substitutional In on Si site 3 of plane 5, with 4 Si nearest neighbors, in sample 8 of an amorphous Ti₀.₅₀Si₀.₅₀ contact to Si
functional: DFT (r2SCAN)
extra volume due to the impurity atom: 6.56 Å^3
residual ΔE after dopant removal: 0.00081 eV
absolute residual volume change after dopant removal: 0.060 Å^3

Σ5(210) grain boundary in copper with the host atom at the large-volume site replaced by oxygen and the one at the small-volume site removed
functional: LDA (CP2K, on a learned potential's structure)
GB resistance-area product (RA): 1.156 fΩ m²

Si₀.₅Ge₀.₅ contacted by an amorphous Ti₀.₆₂(Si,Ge)0.38 film containing phosphorus on germanium site 4 (adjacent to 4 Ti, 1 Ge and 2 Si, sample 1)
functional: DFT (r2SCAN)
extra volume due to the impurity atom: -1.37 Å^3
residual ΔE after dopant removal: 0.00012 eV
absolute residual volume change after dopant removal: 0.27 Å^3

oxygen adsorbed on Co(0001) after dosing 10 L O₂ at 300 K
functional: r2SCAN (VASP)
incremental adsorption energy per atom for the last O atoms: -2.75 eV
average adsorption energy per O atom: -2.77 eV

a Σ11(332) grain boundary in Mo with S in hole 2
functional: HSE06 (our DFT code, on a learned potential's structure, coarse mesh)
segregation energy per defect: -2.75 eV

interstitial B in the amorphous film of an a-Ti₀.₅₀Si₀.₅₀/Si contact (site 2, 1 Ti and 2 Si neighbors, sample 4)
functional: DFT (r2SCAN)
extra volume due to the impurity atom: 15.2 Å^3
residual ΔE after dopant removal: 0.00055 eV
absolute residual volume change after dopant removal: 0.22 Å^3

oxygen adsorbed on Fe(110) strained by -1.3%
functional: RPA (VASP)
adsorption energy of atomic oxygen at 1/4 monolayer coverage: -3.33 eV

oxygen on +0.6%-strained Ti_ML/Ir/Pt(111)
functional: the mean of r2SCAN and BEEF-vdW
adsorption energy of atomic oxygen at 1/4 monolayer coverage: -6.67 eV
ΔΦ at 1/4 ML: 0.18 eV
energy of interchanging the first and second layers of the O-covered surface: 0.96 eV/atom

insertion reaction AlF + H₃Si–F → H₃Si–AlF–F
functional: CCSD(T) (Psi4, basis: cc-pV(T+d)Z)
insertion barrier ΔE‡: 77.86 kJ mol⁻¹

S substituting for Si in atomic layer 2 of the interface between amorphous Co₀.₅₀Si₀.₅₀ and Si (site 4, coordinated by 1 Co and 4 Si, sample 2)
functional: r2SCAN (VASP, relaxed, k points: 4)
segregation energy ΔE_seg vs. bulk: -1.69 eV
change in electron Schottky barrier height: -0.520 eV
extra volume due to the impurity atom: 4.90 Å^3

chemisorbed O on 1 ML Pt/Os(0001) strained by +4%
functional: r2SCAN (our DFT code, four layers)
differential adsorption energy of oxygen on going from 1/2 to 1 monolayer: 0.44 eV

O-decorated Σ3(112) boundary in Mo (interstitial position 2, 3× supercell)
functional: DFT (r2SCAN)
segregation energy per defect: -1.67 eV
specific grain-boundary energy: -0.0600 J m-2
grain boundary expansion: 0.235 Å
GB resistance-area product (RA): 0.816 fΩ m²

oxygen adsorbed on Zr(0001) with a subsurface Nb layer
functional: the mean of r2SCAN and BEEF-vdW
adsorption energy of atomic oxygen at 1/4 monolayer coverage: -6.18 eV
energy of interchanging the first and second layers of the O-covered surface: 0.51 eV/atom

Ge hopping along O-Si³⁺-O in amorphous SiO2 with an oxygen vacancy (around 1: Si-O-Si 115° and 127°)
functional: hybrid DFT (HSE06)
energy of formation relative to the atom in the silicon crystal: 3.12 eV

oxygen on +2%-strained Re_ML/Os/Pt(111)
functional: the mean of r2SCAN and BEEF-vdW
adsorption energy of atomic oxygen at 1/4 monolayer coverage: -3.72 eV
O adsorption energy (θ = 1/4 → 1/2 ML): -3.60 eV
differential adsorption energy of oxygen on going from 1/2 to 1 monolayer: -3.28 eV
ΔΦ at 1/4 ML: -0.10 eV
energy of interchanging the first and second layers of the O-covered surface: 0.18 eV/atom

O adsorbed on monolayer Pt on Ir(111) after exposure to 3 L of O₂ at 250 K
functional: the mean of r2SCAN and BEEF-vdW
incremental adsorption energy per atom for the last O atoms: -0.64 eV
average adsorption energy per O atom: -0.57 eV